crystal & symmetry & case & theory & remark & result \\
\hline
C14H8Te2 & P21/c & - & HSE06+D3(BJ) & - & bulk modulus 10 GPa \\
MnMoCo6Ga4 & I4/mmm & - & BEEF-vdW & doubtful: it includes the strain energy of another functional's geometry & energy of formation -0.1 eV/atom \\
CI2La2 & P-3m1 & - & BEEF-vdW & without LO-TO splitting & top optical phonon 401 cm-1 \\
AsMnS4 & C2/m & ↑↑↓ spin order & DFT-HSE06 & - & largest spin moment on one atom 3.156 μB \\
In2NBi & P3m1 & - & DFT-PBEsol & doubtful: it relaxed to a cell whose proportions differ from the given one's by over 8% & volume 23 Å³/atom \\
CrK2Se2 & Ibam & - & PET-OMat-S (machine-learned potential) & not the ground state; without LO-TO splitting & top optical phonon 215 cm-1 \\
C8H9N3O2Se2 & P-1 & with the lattice vectors of C8H9N3O2S2 & DD-RSH-CAM & - & calculated smallest direct gap 4.608 eV \\
CdPb2S2Se & C2/m & - & SOGGA & - & hole mass (harmonic mean over directions) 0.216 m_e \\